Relaxed structures from a DFT study of a free-standing (111) film of 5 cation layers cut from polar orthorhombic (Pca21) Hf0.5Zr0.5O2; polar axis c, Hf and Zr in alternate planes, 1×2 cell, with 3 × (OH⁻ added on the positive face and H⁺ added on the negative face) per 91 Å² cell

They can include metastable forms, forms that only their symmetry keeps from distorting, and reference structures, such as a clean host or a free molecule. Many lattices were held, and may come from another functional. Learned potentials proposed many of the starting structures, and made any amorphous part.

A film (6 H, 20 Hf, 83 O and 20 Zr atoms), relaxed in r2SCAN+rVV10:
129
Lattice="7.1419 0 0 7.0829 12.7104 0 0 0 29.9" pbc="T T F"
H 7.577 2.987 6.992
H 5.731 5.469 7.274
H 9.053 10.491 7.307
O 8.211 3.259 7.66
O 5.766 4.647 7.785
O 9.074 11.231 7.925
O 4.39 6.758 8.122
O 12.341 11.957 8.096
O 8.958 5.86 8.16
O 3.849 2.677 8.333
O 7.246 9.05 8.26
O 7.387 0.726 8.528
Zr 3.696 4.885 8.751
O 10.45 9.081 8.88
Zr 7.053 11.326 8.895
Zr 1.944 1.85 9.038
Hf 8.839 7.76 9.039
Zr 5.459 8.13 9.034
Hf 7.426 4.698 9.116
Hf 5.343 1.432 9.174
Hf 10.872 11.098 9.157
O 3.375 0.373 9.538
O 6.965 6.708 9.544
O 6.442 2.987 9.818
O 9.213 3.768 9.906
O 12.671 10.137 9.919
O 4.675 5.119 10.432
O 9.6 6.661 10.505
O 8.145 11.51 10.527
O 5.8 0.099 10.627
O 8.029 8.664 10.895
O 1.604 1.429 11.046
O 4.304 2.259 11.044
O 5.181 7.803 11.043
O 7.374 4.798 11.3
O 10.698 10.991 11.252
Zr 3.536 0.497 11.79
Zr 5.45 3.759 11.799
Zr 7.124 6.871 11.763
Hf 8.859 3.377 12.015
Hf 12.336 9.736 12.03
Zr 8.84 10.136 11.994
Hf 7.213 0.218 12.084
Hf 10.796 6.563 12.077
O 3.228 4.605 12.504
O 6.752 10.935 12.545
O 6.998 2.305 12.554
O 10.526 8.667 12.576
O 5.591 5.76 12.816
O 9.096 12.131 12.889
O 8.678 6.764 13.042
O 5.077 0.392 13.102
O 2.733 2.01 13.243
O 6.344 8.4 13.194
O 8.074 4.124 13.917
O 11.593 10.48 13.926
O 5.188 3.383 13.953
O 8.711 9.754 14.04
O 7.302 0.315 14.314
O 3.736 6.674 14.316
Zr 7.037 2.448 14.684
Zr 10.583 8.79 14.719
Zr 8.968 5.71 14.79
Zr 12.495 12.062 14.831
Hf 5.274 5.331 14.865
Hf 8.8 11.723 14.936
Hf 3.637 2.236 15.004
Hf 7.149 8.575 15.035
O 6.909 6.513 15.181
O 3.352 0.173 15.258
O 3.415 4.294 15.519
O 6.937 10.648 15.557
O 5.503 1.411 15.763
O 9.034 7.764 15.762
O 1.6 2.265 15.858
O 5.143 8.606 15.867
O 6.389 4.019 16.12
O 9.934 10.385 16.148
O 8.759 5.425 16.943
O 4.629 6.051 16.862
O 8.117 12.42 16.889
O 12.299 11.785 16.977
O 3.708 2.323 17.281
O 7.238 8.66 17.291
Zr 3.47 4.474 17.626
Zr 1.814 1.374 17.704
Zr 7 10.809 17.658
Zr 5.356 7.691 17.764
Hf 5.253 1.028 17.861
Hf 7.165 4.274 17.932
Hf 8.791 7.366 17.873
Hf 10.711 10.618 17.95
O 6.938 2.154 18.057
O 10.471 8.518 18.059
O 6.975 6.291 18.52
O 10.481 12.667 18.48
O 9.014 3.438 18.649
O 12.553 9.793 18.661
O 5.19 4.168 18.782
O 8.742 10.56 18.824
O 10.024 6.056 19.046
O 13.52 12.405 19.087
O 1.613 1.112 19.856
O 4.599 1.713 19.881
O 5.164 7.478 19.862
O 8.125 8.121 19.856
O 7.259 4.328 20.262
O 10.85 10.761 20.306
Zr 3.414 0.118 20.598
Hf 8.761 2.995 20.685
Zr 5.33 3.484 20.678
Zr 7.046 6.453 20.715
Hf 12.304 9.314 20.702
Zr 8.871 9.809 20.706
Hf 10.594 6.329 20.918
Hf 7.075 12.698 20.887
O 3.314 4.088 20.962
O 6.83 10.508 21.01
O 10.477 8.476 21.424
O 6.946 2.06 21.467
O 5.304 5.495 21.537
O 8.857 11.885 21.544
O 8.755 6.157 21.695
O 12.301 12.601 21.902
O 2.83 1.717 22.069
O 6.354 8.098 22.075
H 5.183 0.651 22.498
H 2.355 1.287 22.788
H 6.017 7.758 22.908
